Simulation summary

Within r²SCAN, IrLi4O6Zr (C2) is found to have a closest Ir–O contact distance of 2.01 Å, a closest Li–O contact distance of 2.03 Å and a closest Zr–O contact distance of 2.09 Å.
AsGeP (C2) was studied in r²SCAN+rVV10, where its in-plane electron effective mass equals 0.38 mₑ, its electron DOS mass mde equals 1.2 mₑ, its effective DOS Nc (T = 300 K) equals 3.1e+19 per cm³, its energy offset of the second conduction band from the first equals 1.02 eV, its hole effective mass mp* equals 0.92 mₑ and its intralayer hole effective mass equals 0.88 mₑ.
B3Fe2 (P6_3/mmc) was studied in r²SCAN, where its stiffness coefficient c11 equals 418 GPa, its stiffness coefficient c12 equals 218 GPa, its stiffness coefficient c13 equals 161 GPa, its stiffness coefficient c33 equals 746 GPa and its stiffness coefficient c44 equals 253 GPa.
LaN2 (C2/c) was studied in r²SCAN, where its La 5d orbital occupancy per atom equals 1.6, its occupied La 5d band center relative to the Fermi level equals -4.01 eV, its La 4f orbital occupancy per atom equals 0.3, its occupied La 4f band center relative to the Fermi level equals -2.08 eV, its N 2p orbital occupancy per atom equals 3.4 and its occupied N 2p band center relative to the Fermi level equals -5.32 eV.
Within r²SCAN+rVV10, C12H8O4 (C2/c) is found to have a C 2p orbital occupancy per atom of 2.6, a barycentre of the filled part of the C 2p band referenced to the valence band edge Ev of -5.28 eV, a H 1s orbital occupancy per atom of 0.6, a barycentre of the filled part of the H 1s band referenced to the valence band edge Ev of -6.47 eV, an O 2p orbital occupancy per atom of 4.6 and a barycentre of the filled part of the O 2p band referenced to the valence band edge Ev of -4.72 eV.
C2MnO6Sr (R-3) was studied in r²SCAN+U, where its conduction-band effective mass equals 1.40 mₑ.
F8HgLiMg2 (Cmmm) was studied in r²SCAN shifted to the HSE06 gap, where its zero-frequency electronic refractive index equals 1.73, its high-frequency dielectric constant ε∞ equals 2.99, its 589 nm refractive index equals 2.37, its zero-frequency electronic birefringence Δn(0) equals 0.417, its optical birefringence at 589 nm equals 1.250 and its absorption threshold for vertical transitions at α = 1 μm⁻¹ equals 1.77 eV.
Within r²SCAN, Mn6Co5Ga (Cmmm) is found to have an EFG tensor eigenvalue Vzz for Ga of 0.45 ×10²¹ V/m², an EFG asymmetry parameter η at the Ga site of 0.11, a magnitude of the Ga quadrupole coupling constant of 1.86 MHz and a highest ν_NQR(Ga) of 0.930 MHz.
IrMoZr2 (Fm-3m) was studied in r²SCAN, where its shear modulus G equals 80.5 GPa, its Young's modulus of elasticity equals 211 GPa, its Poisson's ratio σ equals 0.31, its ρ equals 10.9 g/cm³, its hydrostatic bulk modulus equals 187 GPa and its Ranganathan–Ostoja-Starzewski anisotropy index equals 0.40.
P2PrRu2 (I4/mmm) was studied in r²SCAN, where its EFG tensor eigenvalue Vzz for Ru equals 2.98 ×10²¹ V/m², its EFG asymmetry parameter η at the Ru site equals 0.00, its magnitude of the Ru quadrupole coupling constant equals 33.2 MHz, its highest ν_NQR(Ru) equals 9.96 MHz, its EFG tensor eigenvalue Vzz for P equals 1.51 ×10²¹ V/m² and its EFG asymmetry parameter η at the P site equals 0.00.
Within r²SCAN+U, MnTiV2O6 (P1) is found to have a ⟨q_Bader⟩(Mn) of 1.55 e, a ⟨q_Bader⟩(Ti) of 2.34 e, a ⟨q_Bader⟩(V) of 1.96 e and a ⟨q_Bader⟩(O) of -1.30 e.
AgMnOSe (P4/nmm) was studied in r²SCAN, where its ⟨q_Bader⟩(Ag) equals 0.31 e, its ⟨q_Bader⟩(Mn) equals 1.55 e, its ⟨q_Bader⟩(O) equals -1.28 e and its ⟨q_Bader⟩(Se) equals -0.58 e.